Simulation summary

| formula | space group | functional | result |
|---|---|---|---|
| BaHfS₃ | Pnma, orthorhombic | r2SCAN | EFG V_zz (Ba) 3.96 ×10²¹ V/m²; η of the EFG at Ba 0.89; Ba quadrupolar coupling magnitude 22.6 MHz; highest zero-field quadrupole resonance frequency of the Ba nuclei 12.7 MHz; EFG V_zz (Hf) 1.19 ×10²¹ V/m²; η of the EFG at Hf 0.52 |
| Ti₆NbPd₅ | Immm, orthorhombic | r2SCAN | total magnetic moment per atom 0.00 μB/atom |
| ZrAl | P4/mmm, tetragonal | r2SCAN | optical absorption per unit volume of a small spherical particle in water between 400 and 700 nm 15 μm²/μm³; optical absorption per unit volume of a small spherical particle in water between 700 and 1350 nm 7.2 μm²/μm³ |
| Sc₂Ni₁₇ | R3̄m, rhombohedral | r2SCAN | EFG V_zz (Sc) 1.47 ×10²¹ V/m²; η of the EFG at Sc 0.00; Sc quadrupolar coupling magnitude 7.80 MHz; highest zero-field quadrupole resonance frequency of the Sc nuclei 1.67 MHz |